First-principles data

r2SCAN predicts that cubic Ti2FeNi in Fm-3m, No. 225 has a lightness (L*) of 77, a redness (a*) of 0.00, a CIE b* of 1 and a C* (CIELAB color) of 1. r2SCAN gives TaRe3Be8 in P3m1 a lightness (L*) of 77, a redness (a*) of 2, a CIE b* of 0.00 and a C* (CIELAB color) of 2. r2SCAN predicts that LaYNi2Si2 in P-3m1 has a lightness (L*) of 76, a redness (a*) of 4, a CIE b* of 10 and a C* (CIELAB color) of 11. r2SCAN predicts that Ta6Ga5 in P63/mmc has a lightness (L*) of 77, a redness (a*) of 0.00, a CIE b* of 4 and a C* (CIELAB color) of 4. r2SCAN predicts that rhombohedral ScIr2Ga4 in R-3m, No. 166 has a lightness (L*) of 72, a redness (a*) of 2, a CIE b* of -6 and a C* (CIELAB color) of 6. r2SCAN predicts that tetragonal FeIr3Al2 in P4/mmm, No. 123 has a lightness (L*) of 74, a redness (a*) of 0.00, a CIE b* of -3 and a C* (CIELAB color) of 3. r2SCAN predicts that monoclinic La3Pd2Al4 in C2/m, No. 12 has a lightness (L*) of 79, a redness (a*) of 1, a CIE b* of 1 and a C* (CIELAB color) of 1. r2SCAN+rVV10 predicts that La2AsBr2 in P-3m1 has a lightness (L*) of 48, a redness (a*) of -2, a CIE b* of -14 and a C* (CIELAB color) of 14.